monoclinic gallium oxide, substitutional P impurity at the Ga site, defect charge +2, Ga site with coordination number 4, local symmetry Cs by RPBE at r2SCAN's lattice => average distance between the defect P atom and 4 neighboring O atoms 1.570 Å
gaseous ZnCl(StBu), name: (tert-butanethiolato)chlorozinc by ωB97M-V//ωB97X-D3(BJ) (remark: not checked against measurements) => vertical ionization energy 8.98 eV, adiabatic ionisation potential (AIP) 8.82 eV, electron affinity (adiabatic) 0.83 eV, first VDE of the corresponding monoanion 1.93 eV
In-Zn-O in the amorphous phase (In:Zn at. ratio 5:1), O atom (bonded to 4 In; 3.95 Å from the defect) at interstitial H (charge -1; as a hydroxyl; nearest metals In at 2.4 Å, In at 2.7 Å, In at 2.7 Å, In at 2.7 Å and In at 2.8 Å) by LAK on r2SCAN geometries (remark: such values missed their lab check; a learned potential made the glass; it may ionize in a larger cell; metals trap two of the electrons, and in HSE06 such forms are almost never as stable as charge +1) => ¹⁷O quadrupolar coupling constant C_Q -1.51 MHz
amorphous InGaZnO4, Zn atom (bonded to 4 O; to 5 O without the defect; 2.59 Å from the defect) at an O vacancy (charge +2; the missing O was bonded to 2 In and 2 Zn; nearest metals Zn at 2.0 Å, In at 2.2 Å, In at 2.5 Å, Zn at 2.6 Å and Ga at 3.1 Å) by LAK on r2SCAN geometries (remark: such values missed their lab check; a learned potential made the glass; includes a lasting rearrangement of the glass) => QCC C_Q for Zn-67 -15.4 MHz
Si0.5Ge0.5(100)-(2×1), with one Cl on each dimer atom, etch step (*Si)2GeCl2 → the surface without it + GeCl2(g) (GeCl2 leaving; once the site has reacted with 1 Cl2), at a site where one Ge atom starts bonded to Cl at 2.14, Cl at 2.24, Si at 2.37, Si at 2.46 Å, 1.22 nm² cell by r2SCAN+rVV10 (remark: includes the strain of a crowded layer; one random arrangement of the alloy) => r‡(Ge-Si), shorter of two cleaved bonds 2.80 Å, Ge-Si distance at the transition state, a bond that the reaction breaks, longer of two 4.15 Å, lower bound on the magnitude of the transition-state imaginary frequency 31 cm^-1
amorphous oxide with a metal composition of In:Ga:Zn = 1:1:4, Zn atom (bonded to 4 O at 1.95 to 2.04 Å), quenched structure 4, no defects by r2SCAN with semicore states (remark: such values missed their lab check; a learned potential made the glass) => QCC C_Q for Zn-67 21.0 MHz
gas-phase dissociative electron attachment e⁻ + Ti(CF3)(OMe)3 → Ti(OMe)3⁻ + CF3 by r2SCAN-D4//ωB97X-D3(BJ) (remark: not checked against measurements) => thermochemical threshold at 0 K 2.71 eV
gas-phase dissociation WCl5(SMe2)⁻ → WCl4(SMe2)⁻ + Cl by ωB97M-V//ωB97X-D3(BJ) (remark: not checked against measurements; far from the other functionals) => ΔE of dissociation at 0 K 3.75 eV
In-Ga-O in the amorphous phase (In:Ga at. ratio 1:2), Ga atom (neighbours O at 1.82, 1.88, 1.90 and 1.93 Å; H at 2.04 Å; nearest metal Ga at 2.87 Å; 2.04 Å from the defect) at interstitial H (charge 0; as H on metal; nearest metals Ga at 2.0 Å, Ga at 2.7 Å, Ga at 2.8 Å, Ga at 3.0 Å and Ga at 3.1 Å) by HSE06 on r2SCAN geometries (remark: a learned potential made the glass; this method's Ga and In couplings were 30 to 70% too small in two measured radicals; the isotropic part lacks core polarization; this form is never the stable one in HSE06) => ⁶⁹Ga isotropic HFC constant -117 MHz, smallest-magnitude principal value of the ⁶⁹Ga hyperfine tensor -89.0 MHz, principal ⁶⁹Ga hyperfine coupling constant of intermediate magnitude -130 MHz, principal value of A(⁶⁹Ga) with the largest magnitude -132 MHz
amorphous Si3N4 with 4.3 NH2 and 4.3 NH per nm², reaction N-H* + MoO2Cl2 → N-MoO2Cl* + HCl at a full inhibitor layer of CF3COOH (bound by CF3COOH + NH2* → C2O2F3* + NH3; 3.4 per nm²), less one molecule per cell,, 1.16 nm² cell, gas at 10 Pa by transition-state theory on rev-vdW-DF2//r2SCAN+rVV10 (remark: not checked against measurements; its edge-sharing tetrahedra may be unusually reactive; one patch of a glass that a learned potential made; the slab has a lower form; with estimated vibrations) => log10 of the site-normalised net rate (s⁻¹) at 250 °C, parallel reactions not considered -3.7, log10 of the site-normalised net rate (s⁻¹) at 400 °C, parallel reactions not considered -3.1, log10 of the site-normalised net rate (s⁻¹) at 550 °C, parallel reactions not considered -2.6
single iodine solute atom on a substitutional site 3.0 Å below the (10-10) surface of ruthenium by RPBE on rescaled rev-vdW-DF2 geometries (remark: the same calculation in rev-vdW-DF2 missed its lab check on pure metals) => I-for-Ru substitutional energy with μ(I) = E(HI, gas) − ½E(H2, gas) and μ(Ru) = E(solid Ru) per atom 4.37 eV, energy change on moving the impurity to this site from an equivalent site 4.6 Å below the surface 0.13 eV
isolated neutral Mg–Fe atom pair, vs. Ecm, classical scattering on the repulsive part of V(r), lowest state found by scalar-relativistic MP2 (remark: not checked against measurements; less sure, as one determinant describes the pair poorly) => momentum transfer cross-section σmt at a collision energy of 100 eV 2.84 Å², momentum transfer cross-section σmt at a collision energy of 300 eV 1.62 Å², momentum transfer cross-section σmt at a collision energy of 1000 eV 0.750 Å², momentum transfer cross-section σmt at a collision energy of 3000 eV 0.345 Å²
aqueous-phase [Zn(NH3)5]2+, trigonal bipyramid, spin singlet by ωB97M-V/SMD//B3LYP-D4 with no outer waters => lowest Wiberg bond order from Zn to ammonia 0.12, highest Wiberg bond order from Zn to ammonia 0.16
[MoO2(C2HO4)2(H2O)2] = [MoO2(C2H2O4)(C2O4)(OH)]⁻ + H2O + H⁺ in water, ligand, in any protonation state: oxalate by ωB97M-V/SMD//B3LYP-D4 with no outer waters and a literature proton hydration energy (remark: this method missed its lab check; the method's mean absolute error on like measurements is 4.1 log units) => pKa (25 °C) -10.6, standard reaction free energy ΔG° at 25 °C -60.7 kJ mol⁻¹
clean Cu2O(111), ordered monolayer of the alcohol C10H5F17O (R-OH → RO* + H*, R = 1H,1H,2H,2H-perfluorodecyl, H* on a surface anion), coverage 1.61 molecules nm⁻², 1 per surface cell by rev-vdW-DF2 (remark: a non-stoichiometric surface may be more stable; protons moved, so the layer isn't quite the equation's product; includes a rearrangement of the surface; the reference surface relaxed to a lower form) => number of gauche dihedrals in the tail chains 0 per cell, average number of bonds formed with the substrate 1 per molecule, length of the bond between the molecule's oxygen atom and the surface copper atom 1.94 Å
an adatom of Cl on free-standing monolayer 1T-PtSe2 by rev-vdW-DF2 (remark: such values missed their lab check) => ε(1+/0) − Ev 0.23 eV, Ec − ε(1+/0) 1.07 eV, defect level ε(+1/0) with respect to the vacuum level -5.63 eV, ε(0/1-) − Ev 0.74 eV, Ec − ε(0/1-) 0.56 eV, defect level ε(0/-1) with respect to the vacuum level -5.12 eV
pristine NiAl(110), reaction HfCl4 → HfCl3* + Cl*, 0.92 nm² supercell, gas pressure 10 Pa by transition-state theory on rev-vdW-DF2//r2SCAN+rVV10 (remark: this method missed its lab check on sticking probabilities) => Arrhenius activation energy referenced to the adsorbed state at 250 °C 0.44 eV, log10 of the surface reaction rate constant relative to the adsorbed state, k in s⁻¹, T = 250 °C 8.6, log10 of the backward rate constant (s⁻¹) at 250 °C 11.8, log10 of the gross forward rate per site in s⁻¹ at 250 °C, not corrected for the reverse reaction 4.1
gaseous GeH2(PMe3), name: dihydrido(trimethylphosphine)germanium by ωB97M-V//ωB97X-D3(BJ) => Ge 4p character of the orbital vacated on vertical ionization 58 %, Ge 4s character of the orbital vacated on vertical ionization 22 %, H 1s character of the orbital vacated on vertical ionization 11 %, √⟨r²⟩ of the orbital emptied upon vertical ionization 1.8 Å
gas-phase reaction Al(iPr-amd)(C2H5)2 → Al(iPr-amd)(C2H5) + C2H5, iPr-amd: N,N'-diisopropylacetamidinate by a collision-limit estimate on PBE0-D3(BJ) with Lindemann falloff (remark: not checked against measurements) => log10 of the upper-bound first-order rate constant (s⁻¹) at 300 °C under 100 Pa of N2 -9.1
Si–Si oxidation by HO2⁻(aq) in silicon modeled as the SiH(SiH3)F-SiH3 cluster, 3 additional explicit water molecules, 1 M etchant, stepwise oxidation by ωB97M-V/C-PCM//B3LYP-D4 (remark: this method missed its lab check) => Gibbs energy of the fourth transition state relative to the separated reactants (Si-O forms, Si-Si breaks, O-O breaks and H transfer, 25 °C) -9.6 kJ/mol, ΔGPC relative to isolated reactants (T = 25 °C) -559.4 kJ mol⁻¹
hexagonal wurtzite ZnO(0001) slab between the O-terminated (101) surfaces of two RuO2 electrodes shorted together, 8 cation planes thick, rutile RuO2 strained to fit the film, abrupt single-domain model by r2SCAN+rVV10 (remark: this method missed its lab check; carriers spilled into the film in r2SCAN+rVV10, so barriers and fields reflect a pinned band edge, not the interface; includes any change in the interface's bonding) => electron barrier with polarization pointing away from the electrode minus that with it pointing toward the electrode 1.31 eV, electron barrier for polarization away from the electrode minus that for polarization toward it, with the difference scaled to a thick film 1.44 eV, screening length λ_eff 0.075 Å
wurtzite ZnO with 25% Mg on the cation sublattice, the Mg atoms filling neighboring basal planes in turn, no applied stress or strain, modeled with a Zn36Mg12O48 cell by r2SCAN+rVV10 => average Bader charge per Mg atom 1.73 e, average Bader charge per Zn atom 1.28 e, average Bader charge per O atom -1.40 e
Si (silicon), Y interstitial, total spin moment of 0 μB in the +3 charge state and 1 μB in the +2 charge state by DD-r2SCAN => generalised configuration coordinate offset ΔQ between the +3 and +2 charge states 0.80 amu^½ Å, largest shift in atomic position between the relaxed +3 and +2 charge states 0.04 Å
Al2O3(0001) (α phase, clean surface), C atom (bonded to 2 H, C and Ga; one of 2 alike) of intact adsorbed GaEt3, surface concentration Γ = 0.73 nm⁻² by r2SCAN on r2SCAN+rVV10 geometries (remark: at best metastable, as a reacted form is lower) => initial-state Bader charge of C (no core hole) -0.35 e, q_Bader(C) with the core hole (hole charge included) -1.17 e, change in adsorbate Bader electron population from the ground state to the core-hole state (overestimates electron transfer) 0.13
binding of F⁻ to [BiF3(H2O)2] in water to give [BiF4(H2O)]⁻ and H2O by PBE0-D3(BJ)/SMD//B3LYP-D4 with no outer waters (remark: the same calculation in ωB97M-V/SMD missed its lab check; the method's mean absolute error on like measurements is 8.8 log units) => decadic logarithm of the complexation constant at 25 °C 12.2
gaseous W(C4H6)(CO)4 (C4H6 has SMILES C=CC=C), from the crystal with space group P-1, 2 formula units per primitive cell, hypothetical packing copied from the Cr analogue by rev-vdW-DF2 => μ 4.32 D, lowest normal-mode frequency (harmonic) 50 cm^-1, ⟨W–C⟩ 2.195 Å
dissociative electron attachment to gas-phase Si2H3 yielding H⁻ and SiHSiH, parent molecule: disilenyl radical by B2GP-PLYP-D3(BJ)//ωB97X-D3(BJ) (remark: not checked against measurements) => thermochemical threshold at 0 K 1.65 eV
*BHCl → *BCl + *H over Rh(111) by rev-vdW-DF2 (remark: the saddle is mainly another motion than the bond's breaking) => TS B···H distance (bond cleavage) 1.22 Å, ν‡ (magnitude of the imaginary frequency, fixed slab) 119 cm^-1, q_Bader(ads) at the TS -0.02 e, change in forward activation energy on including zero-point energy -0.03 eV
W (tungsten), Hf on a lattice site by r²SCAN (remark: the same calculation in PBEsol missed its lab check) => relaxation volume 3.5 Å3, formation energy sensitivity to equibiaxial tensile strain in the (110) plane, ∂E_form/∂ε -84 meV/%, strain derivative of the defect formation energy under uniaxial tension along [100] -33 meV/%
Co(CO)3(NO) on α-cristobalite SiO2(101) with 2.4 trimethylsiloxy and 2.4 OH groups per nm², intact molecule, surface coverage 0.61 nm^-2 by r2SCAN+rVV10 (remark: one of several forms of this termination) => distortion energy of the surface on adsorption 0.05 eV, adsorbate distortion energy 0.01 eV, ΔE_int of the deformed adsorbate and slab -0.59 eV, nonlocal dispersion component of E_ads -0.42 eV
a 3-atom Ir cluster on Ge(100)-(2×1), with one H on each dimer atom, lowest form found, including any reaction with the surface by GGA-PBEsol (remark: the same calculation in r2SCAN+rVV10 missed its lab check; it reacts with the surface, and a lower structure may well be missing) => binding energy per atom relative to isolated adatoms (positive = bound) 0.89 eV, E_form per atom (vs. bulk metal) 1.27 eV, per-atom atomisation energy of the adsorbed cluster into gas-phase atoms, leaving the clean slab 7.11 eV
the aqueous cleavage of the Zr-O bond of Zr(OH)3-OSi(OH)3 (a cluster model of a silicate of Zr) by H3PO4, 3 further explicit waters, etchant at 1 mol/L, an alternative to the lowest path found, a path on which the metal first binds the new group by PBE0-D3(BJ)/SMD//B3LYP-D4 (remark: this method missed its lab check; the metal has fewer neighbors than in many solids, so may react far more easily than its film; the metal may hold too few waters; ωB97M-V's barriers on metals are below measured ones; forms with a further bridge, which can be much lower, were left out) => activation free energy at 25 °C (largest rise from the reactants or any earlier minimum) 48.9 kJ mol⁻¹